TaZnO3F (#2), Ta-on-Zn antisite defect | hybrid DFT (HSE06) | E(+3/+2) - E_VBM 4.24 eV | E_CBM - E(+3/+2) 1.74 eV | E(+2/+1) - E_VBM 4.32 eV | E_CBM - E(+2/+1) 1.65 eV | E(+1/0) - E_VBM 4.53 eV | E_CBM - E(+1/0) 1.44 eV